DFT results

1. SrPbO2 in Pmc21: rVV10 (remark: doubtful: the cell and its end members may not have kept one structure) formation energy referenced to the Pbcm phases of PbO and SrO 4.072 meV per atom